Computed values

Boltzmann equation in r²SCAN gives Nd$_{2}$Si$_{2}$O$_{7}$ (neodymium disilicate) [P2$_{1}$/c, no. 14] a share of the lattice thermal conductivity that is tunnelling between modes at 300 K by the Boltzmann equation in r2SCAN of 14 % and a mean width of the phonons, as a share of their frequency, in r2SCAN at 300 K of 1.8 %. Boltzmann equation in r²SCAN gives Sr2YTaO6 [P21/c] a share of the lattice thermal conductivity that is tunnelling between modes at 300 K by the Boltzmann equation in r2SCAN of 16 %, a mean lattice thermal conductivity in r2SCAN at 300 K of 3.14 W/(m K), a ratio of the best direction's lattice thermal conductivity to the worst's at 300 K by the Boltzmann equation in r2SCAN of 1.11, a lattice thermal conductivity in its worst direction at 300 K by the Boltzmann equation in r2SCAN of 3.02 W/(m K) and a mean width of the phonons, as a share of their frequency, at 300 K by the Boltzmann equation in r2SCAN of 3.1 %. r²SCAN predicts that PtSnSe [Pca2$_{1}$, no. 29] has a share of the lattice thermal conductivity that is tunnelling between modes at 300 K by the Boltzmann equation in r2SCAN of 1 %, a ratio of the lattice thermal conductivity in r2SCAN at 300 K in the best direction to that in the worst of 1.3, a lattice thermal conductivity in r2SCAN at 300 K in the worst direction of 8.50 W/(m K), a mean width of the phonons, as a share of their frequency, in r2SCAN at 300 K of 0.4 %, a lattice thermal conductivity in its best direction at 300 K by the Boltzmann equation in r2SCAN of 11.01 W/(m K) and a free path beyond which half of the heat is carried at 300 K by the Boltzmann equation in r2SCAN of 114.3 nm. r²SCAN gives Rb$_{2}$Li$_{2}$HfSe$_{4}$ [C2/m, no. 12] a share of the lattice thermal conductivity that is tunnelling between modes at 300 K by the Boltzmann equation in r2SCAN of 8 %, a ratio of the best direction's lattice thermal conductivity to the worst's at 300 K by the Boltzmann equation in r2SCAN of 2.34, a lattice thermal conductivity in its worst direction at 300 K by the Boltzmann equation in r2SCAN of 0.98 W/(m K), a mean width of the phonons, as a share of their frequency, at 300 K by the Boltzmann equation in r2SCAN of 2.7 %, a lattice thermal conductivity in its best direction at 300 K by the Boltzmann equation in r2SCAN of 2.29 W/(m K) and a free path beyond which half of the heat is carried at 300 K by the Boltzmann equation in r2SCAN of 17.1 nm. Boltzmann equation in r²SCAN predicts that zircon-type praseodymium orthovanadate has a share of the lattice thermal conductivity that is tunnelling between modes at 300 K by the Boltzmann equation in r2SCAN of 3 %, a mean lattice thermal conductivity in r2SCAN at 300 K of 9.3 W/(m K), a ratio of the best direction's lattice thermal conductivity to the worst's at 300 K by the Boltzmann equation in r2SCAN of 1.36, a lattice thermal conductivity in its worst direction at 300 K by the Boltzmann equation in r2SCAN of 8.30 W/(m K) and a mean width of the phonons, as a share of their frequency, at 300 K by the Boltzmann equation in r2SCAN of 1.9 %. r²SCAN predicts that LiTaO2 [P63/mmc] has a share of the lattice thermal conductivity that is tunnelling between modes at 300 K by the Boltzmann equation in r2SCAN of 0.0 %, a ratio of the best direction's lattice thermal conductivity to the worst's at 300 K by the Boltzmann equation in r2SCAN of 4.46, a lattice thermal conductivity in its worst direction at 300 K by the Boltzmann equation in r2SCAN of 8.23 W/(m K), a mean width of the phonons, as a share of their frequency, at 300 K by the Boltzmann equation in r2SCAN of 1.7 %, a lattice thermal conductivity in its best direction at 300 K by the Boltzmann equation in r2SCAN of 36.74 W/(m K) and a free path beyond which half of the heat is carried at 300 K by the Boltzmann equation in r2SCAN of 43.3 nm. r²SCAN gives α-rhodium(III) oxide a share of the lattice thermal conductivity that is tunnelling between modes at 300 K by the Boltzmann equation in r2SCAN of 0.0 %, a ratio of the best direction's lattice thermal conductivity to the worst's at 300 K by the Boltzmann equation in r2SCAN of 1.01, a lattice thermal conductivity in its worst direction at 300 K by the Boltzmann equation in r2SCAN of 66.47 W/(m K), a mean width of the phonons, as a share of their frequency, at 300 K by the Boltzmann equation in r2SCAN of 0.4 %, a lattice thermal conductivity in its best direction at 300 K by the Boltzmann equation in r2SCAN of 66.81 W/(m K) and a free path beyond which half of the heat is carried at 300 K by the Boltzmann equation in r2SCAN of 172.6 nm. r²SCAN predicts that ThTa$_{2}$O$_{7}$ [C2/m, no. 12] has a share of the lattice thermal conductivity that is tunnelling between modes at 300 K by the Boltzmann equation in r2SCAN of 24 %, a ratio of the best direction's lattice thermal conductivity to the worst's at 300 K by the Boltzmann equation in r2SCAN of 2.46, a lattice thermal conductivity in its worst direction at 300 K by the Boltzmann equation in r2SCAN of 1.85 W/(m K), a mean width of the phonons, as a share of their frequency, at 300 K by the Boltzmann equation in r2SCAN of 5.5 %, a lattice thermal conductivity in its best direction at 300 K by the Boltzmann equation in r2SCAN of 4.56 W/(m K) and a free path beyond which half of the heat is carried at 300 K by the Boltzmann equation in r2SCAN of 6.4 nm. Boltzmann equation in r²SCAN gives LiLaF$_{4}$ [I4$_{1}$/a, no. 88] a share of the lattice thermal conductivity that is tunnelling between modes at 300 K by the Boltzmann equation in r2SCAN of 11 %, a mean lattice thermal conductivity in r2SCAN at 300 K of 3.21 W/(m K), a ratio of the best direction's lattice thermal conductivity to the worst's at 300 K by the Boltzmann equation in r2SCAN of 1.32 and a lattice thermal conductivity in its worst direction at 300 K by the Boltzmann equation in r2SCAN of 2.90 W/(m K). Boltzmann equation in r²SCAN gives Na$_{2}$TeO$_{3}$ (sodium tellurite) [P2$_{1}$/c, no. 14] a share of the lattice thermal conductivity that is tunnelling between modes at 300 K by the Boltzmann equation in r2SCAN of 17 %, a mean lattice thermal conductivity in r2SCAN at 300 K of 1.85 W/(m K), a ratio of the best direction's lattice thermal conductivity to the worst's at 300 K by the Boltzmann equation in r2SCAN of 1.11, a lattice thermal conductivity in its worst direction at 300 K by the Boltzmann equation in r2SCAN of 1.77 W/(m K) and a mean width of the phonons, as a share of their frequency, at 300 K by the Boltzmann equation in r2SCAN of 4.8 %. Boltzmann equation in r²SCAN predicts that zinc-blende BeS [F-43m] has a share of the lattice thermal conductivity that is tunnelling between modes at 300 K by the Boltzmann equation in r2SCAN of 0.0 %, a mean lattice thermal conductivity in r2SCAN at 300 K of 150 W/(m K), a ratio of the best direction's lattice thermal conductivity to the worst's at 300 K by the Boltzmann equation in r2SCAN of 1.00, a lattice thermal conductivity in its worst direction at 300 K by the Boltzmann equation in r2SCAN of 150.10 W/(m K) and a mean width of the phonons, as a share of their frequency, at 300 K by the Boltzmann equation in r2SCAN of 0.3 %. Boltzmann equation in r²SCAN gives PtP$_{2}$O$_{7}$ (platinum pyrophosphate) [P2$_{1}$/c, no. 14] a share of the lattice thermal conductivity that is tunnelling between modes at 300 K by the Boltzmann equation in r2SCAN of 5 %, a mean lattice thermal conductivity at 300 K by the Boltzmann equation in r2SCAN of 7.80 W/(m K), a ratio of the best direction's lattice thermal conductivity to the worst's at 300 K by the Boltzmann equation in r2SCAN of 1.52, a lattice thermal conductivity in its worst direction at 300 K by the Boltzmann equation in r2SCAN of 6.64 W/(m K), a mean width of the phonons, as a share of their frequency, at 300 K by the Boltzmann equation in r2SCAN of 1.3 % and a lattice thermal conductivity in r2SCAN at 300 K in grains of 20 nm of 2.3 W/(m K). Boltzmann equation in r²SCAN predicts that YZnPO [R$\bar{3}$m, no. 166] has a share of the lattice thermal conductivity that is tunnelling between modes at 300 K by the Boltzmann equation in r2SCAN of 2 %, a mean lattice thermal conductivity in r2SCAN at 300 K of 8.6 W/(m K), a ratio of the best direction's lattice thermal conductivity to the worst's at 300 K by the Boltzmann equation in r2SCAN of 1.63, a lattice thermal conductivity in its worst direction at 300 K by the Boltzmann equation in r2SCAN of 6.03 W/(m K) and a mean width of the phonons, as a share of their frequency, at 300 K by the Boltzmann equation in r2SCAN of 2.0 %. r²SCAN gives Sr$_{2}$LaSbO$_{6}$ [P2$_{1}$/c, no. 14] a share of the lattice thermal conductivity that is tunnelling between modes at 300 K by the Boltzmann equation in r2SCAN of 18 %, a ratio of the lattice thermal conductivity in r2SCAN at 300 K in the best direction to that in the worst of 1.2, a lattice thermal conductivity in r2SCAN at 300 K in the worst direction of 2.10 W/(m K), a mean width of the phonons, as a share of their frequency, in r2SCAN at 300 K of 3.3 %, a lattice thermal conductivity in its best direction at 300 K by the Boltzmann equation in r2SCAN of 2.49 W/(m K) and a free path beyond which half of the heat is carried at 300 K by the Boltzmann equation in r2SCAN of 21.2 nm. r²SCAN predicts that SrTaF$_{7}$ [P2$_{1}$/m, no. 11] has a share of the lattice thermal conductivity that is tunnelling between modes at 300 K by the Boltzmann equation in r2SCAN of 30 %, a ratio of the lattice thermal conductivity in r2SCAN at 300 K in the best direction to that in the worst of 1.2, a lattice thermal conductivity in r2SCAN at 300 K in the worst direction of 1.06 W/(m K), a mean width of the phonons, as a share of their frequency, in r2SCAN at 300 K of 5.2 %, a lattice thermal conductivity in its best direction at 300 K by the Boltzmann equation in r2SCAN of 1.22 W/(m K) and a free path beyond which half of the heat is carried at 300 K by the Boltzmann equation in r2SCAN of 3.4 nm. Boltzmann equation in r²SCAN predicts that K2Hf(AsO4)2 [P-3] has a share of the lattice thermal conductivity that is tunnelling between modes at 300 K by the Boltzmann equation in r2SCAN of 14 %, a mean lattice thermal conductivity in r2SCAN at 300 K of 1.87 W/(m K), a ratio of the best direction's lattice thermal conductivity to the worst's at 300 K by the Boltzmann equation in r2SCAN of 1.51, a lattice thermal conductivity in its worst direction at 300 K by the Boltzmann equation in r2SCAN of 1.39 W/(m K) and a mean width of the phonons, as a share of their frequency, at 300 K by the Boltzmann equation in r2SCAN of 4.8 %. r²SCAN gives CdGeO3 perovskite [Pnma] a share of the lattice thermal conductivity that is tunnelling between modes at 300 K by the Boltzmann equation in r2SCAN of 9 %, a ratio of the lattice thermal conductivity in r2SCAN at 300 K in the best direction to that in the worst of 1.1, a lattice thermal conductivity in r2SCAN at 300 K in the worst direction of 6.73 W/(m K), a mean width of the phonons, as a share of their frequency, in r2SCAN at 300 K of 2.6 %, a lattice thermal conductivity in its best direction at 300 K by the Boltzmann equation in r2SCAN of 7.18 W/(m K) and a free path beyond which half of the heat is carried at 300 K by the Boltzmann equation in r2SCAN of 62.1 nm. r²SCAN gives YRhO3 [Pnma] a share of the lattice thermal conductivity that is tunnelling between modes at 300 K by the Boltzmann equation in r2SCAN of 9 %, a ratio of the lattice thermal conductivity in r2SCAN at 300 K in the best direction to that in the worst of 1.4, a lattice thermal conductivity in r2SCAN at 300 K in the worst direction of 4.26 W/(m K), a mean width of the phonons, as a share of their frequency, in r2SCAN at 300 K of 2.3 %, a lattice thermal conductivity in its best direction at 300 K by the Boltzmann equation in r2SCAN of 6.05 W/(m K) and a free path beyond which half of the heat is carried at 300 K by the Boltzmann equation in r2SCAN of 15.9 nm. Boltzmann equation in r²SCAN gives MgHg(CO$_{3}$)$_{2}$ [R$\bar{3}$, no. 148] a share of the lattice thermal conductivity that is tunnelling between modes at 300 K by the Boltzmann equation in r2SCAN of 8 %, a mean lattice thermal conductivity in r2SCAN at 300 K of 4.31 W/(m K), a ratio of the best direction's lattice thermal conductivity to the worst's at 300 K by the Boltzmann equation in r2SCAN of 1.31, a lattice thermal conductivity in its worst direction at 300 K by the Boltzmann equation in r2SCAN of 3.56 W/(m K) and a mean width of the phonons, as a share of their frequency, in r2SCAN at 300 K of 2.3 %. Boltzmann equation in r²SCAN gives double perovskite Sr₂MgUO₆ a share of the lattice thermal conductivity that is tunnelling between modes at 300 K by the Boltzmann equation in r2SCAN of 13 % and a mean lattice thermal conductivity at 300 K by the Boltzmann equation in r2SCAN of 3.39 W/(m K). Boltzmann equation in r²SCAN gives RbSrBiO$_{3}$ [P3, no. 143] a share of the lattice thermal conductivity that is tunnelling between modes at 300 K by the Boltzmann equation in r2SCAN of 14 %, a mean lattice thermal conductivity in r2SCAN at 300 K of 1.55 W/(m K), a ratio of the best direction's lattice thermal conductivity to the worst's at 300 K by the Boltzmann equation in r2SCAN of 2.36, a lattice thermal conductivity in its worst direction at 300 K by the Boltzmann equation in r2SCAN of 0.81 W/(m K) and a mean width of the phonons, as a share of their frequency, at 300 K by the Boltzmann equation in r2SCAN of 4.4 %. r²SCAN predicts that Li$_{2}$SrZrF$_{8}$ [I$\bar{4}$, no. 82] has a share of the lattice thermal conductivity that is tunnelling between modes at 300 K by the Boltzmann equation in r2SCAN of 17 %, a ratio of the best direction's lattice thermal conductivity to the worst's at 300 K by the Boltzmann equation in r2SCAN of 1.05, a lattice thermal conductivity in its worst direction at 300 K by the Boltzmann equation in r2SCAN of 2.50 W/(m K), a mean width of the phonons, as a share of their frequency, at 300 K by the Boltzmann equation in r2SCAN of 3.1 %, a lattice thermal conductivity in its best direction at 300 K by the Boltzmann equation in r2SCAN of 2.63 W/(m K) and a free path beyond which half of the heat is carried at 300 K by the Boltzmann equation in r2SCAN of 25.5 nm. r²SCAN predicts that delafossite copper gallium oxide has a share of the lattice thermal conductivity that is tunnelling between modes at 300 K by the Boltzmann equation in r2SCAN of 0.0 %, a ratio of the best direction's lattice thermal conductivity to the worst's at 300 K by the Boltzmann equation in r2SCAN of 1.78, a lattice thermal conductivity in its worst direction at 300 K by the Boltzmann equation in r2SCAN of 23.55 W/(m K), a mean width of the phonons, as a share of their frequency, at 300 K by the Boltzmann equation in r2SCAN of 1.6 %, a lattice thermal conductivity in its best direction at 300 K by the Boltzmann equation in r2SCAN of 41.83 W/(m K) and a free path beyond which half of the heat is carried at 300 K by the Boltzmann equation in r2SCAN of 118.3 nm. r²SCAN gives PbB$_{2}$O$_{3}$F$_{2}$ [P31m, no. 157] a share of the lattice thermal conductivity that is tunnelling between modes at 300 K by the Boltzmann equation in r2SCAN of 2 %, a ratio of the best direction's lattice thermal conductivity to the worst's at 300 K by the Boltzmann equation in r2SCAN of 2.73, a lattice thermal conductivity in its worst direction at 300 K by the Boltzmann equation in r2SCAN of 4.29 W/(m K), a mean width of the phonons, as a share of their frequency, at 300 K by the Boltzmann equation in r2SCAN of 1.2 %, a lattice thermal conductivity in its best direction at 300 K by the Boltzmann equation in r2SCAN of 11.69 W/(m K) and a free path beyond which half of the heat is carried at 300 K by the Boltzmann equation in r2SCAN of 57.0 nm. Boltzmann equation in r²SCAN gives KBeB3N4 [Pmc21] a share of the lattice thermal conductivity that is tunnelling between modes at 300 K by the Boltzmann equation in r2SCAN of 4 %, a mean lattice thermal conductivity at 300 K by the Boltzmann equation in r2SCAN of 20.92 W/(m K) and a mean width of the phonons, as a share of their frequency, in r2SCAN at 300 K of 2.7 %. r²SCAN gives La4O4SeS [P-3m1] (temperature: 300) a share of the lattice thermal conductivity that is tunnelling between modes at 300 K by the Boltzmann equation in r2SCAN of 2 % and a share of the heat-carrying phonons' scattering that is by four-phonon collisions at 300 K by the Boltzmann equation in r2SCAN of 4 %. r²SCAN predicts that sodium sulfate-V has a share of the lattice thermal conductivity that is tunnelling between modes at 300 K by the Boltzmann equation in r2SCAN of 25 %, a ratio of the lattice thermal conductivity in r2SCAN at 300 K in the best direction to that in the worst of 1.3, a lattice thermal conductivity in r2SCAN at 300 K in the worst direction of 1.59 W/(m K), a mean width of the phonons, as a share of their frequency, in r2SCAN at 300 K of 5.0 %, a lattice thermal conductivity in its best direction at 300 K by the Boltzmann equation in r2SCAN of 2.14 W/(m K) and a free path beyond which half of the heat is carried at 300 K by the Boltzmann equation in r2SCAN of 6.7 nm. Boltzmann equation in r²SCAN predicts that Cu2ZnSiSe4 [Pmn21] has a share of the lattice thermal conductivity that is tunnelling between modes at 300 K by the Boltzmann equation in r2SCAN of 3 %, a mean lattice thermal conductivity in r2SCAN at 300 K of 4.9 W/(m K), a ratio of the best direction's lattice thermal conductivity to the worst's at 300 K by the Boltzmann equation in r2SCAN of 1.26, a lattice thermal conductivity in its worst direction at 300 K by the Boltzmann equation in r2SCAN of 4.31 W/(m K) and a mean width of the phonons, as a share of their frequency, at 300 K by the Boltzmann equation in r2SCAN of 2.1 %. Boltzmann equation in r²SCAN predicts that Ruddlesden-Popper SrLa2Al2O7 [I4/mmm] has a share of the lattice thermal conductivity that is tunnelling between modes at 300 K by the Boltzmann equation in r2SCAN of 8 %, a mean lattice thermal conductivity at 300 K by the Boltzmann equation in r2SCAN of 8.37 W/(m K), a ratio of the best direction's lattice thermal conductivity to the worst's at 300 K by the Boltzmann equation in r2SCAN of 1.38, a lattice thermal conductivity in its worst direction at 300 K by the Boltzmann equation in r2SCAN of 6.66 W/(m K), a mean width of the phonons, as a share of their frequency, at 300 K by the Boltzmann equation in r2SCAN of 2.1 % and a lattice thermal conductivity in r2SCAN at 300 K in grains of 20 nm of 4.5 W/(m K). r²SCAN predicts that B-tantalum pentoxide has a share of the lattice thermal conductivity that is tunnelling between modes at 300 K by the Boltzmann equation in r2SCAN of 5 % and a share of the heat-carrying phonons' scattering that is by four-phonon collisions at 300 K by the Boltzmann equation in r2SCAN of 5 %. r²SCAN predicts that CdSeO3 [Pnma] has a share of the lattice thermal conductivity that is tunnelling between modes at 300 K by the Boltzmann equation in r2SCAN of 8 %, a ratio of the best direction's lattice thermal conductivity to the worst's at 300 K by the Boltzmann equation in r2SCAN of 1.30, a lattice thermal conductivity in its worst direction at 300 K by the Boltzmann equation in r2SCAN of 3.30 W/(m K), a mean width of the phonons, as a share of their frequency, at 300 K by the Boltzmann equation in r2SCAN of 3.3 %, a lattice thermal conductivity in its best direction at 300 K by the Boltzmann equation in r2SCAN of 4.30 W/(m K) and a free path beyond which half of the heat is carried at 300 K by the Boltzmann equation in r2SCAN of 16.5 nm. Boltzmann equation in r²SCAN gives Ca$_{2}$Mg(BO$_{3}$)$_{2}$ [C2/m, no. 12] a share of the lattice thermal conductivity that is tunnelling between modes at 300 K by the Boltzmann equation in r2SCAN of 16 %, a mean lattice thermal conductivity in r2SCAN at 300 K of 3.56 W/(m K), a ratio of the best direction's lattice thermal conductivity to the worst's at 300 K by the Boltzmann equation in r2SCAN of 1.20, a lattice thermal conductivity in its worst direction at 300 K by the Boltzmann equation in r2SCAN of 3.23 W/(m K) and a mean width of the phonons, as a share of their frequency, at 300 K by the Boltzmann equation in r2SCAN of 3.4 %.